{"compound": "S substituting for Si at the coincidence interface of tetragonal WSi2(110) with N-terminated TiN(111)", "system": "one solute atom per 0.71 nm², matched at 4:9 surface cells, rotated by 0.2°, TiN strained by 1.2% and 0.4%", "method": "RPBE", "remark": "not checked against measurements; an idealized interface, with no sites tried inside the TiN", "E_seg at the most stable segregation site, relative to a substitutional site in bulk WSi2 (negative if bound) [eV]": -1.62}
{"compound": "substitutional P on Si sites at the (103)[010] symmetric tilt grain boundary of C11b-WSi2", "system": "one solute per 1.00 nm² of boundary area", "method": "GGA-PBEsol", "remark": "not checked against measurements", "E_seg at the most stable segregation site, relative to a substitutional site in bulk WSi2 (negative if bound) [eV]": -0.13}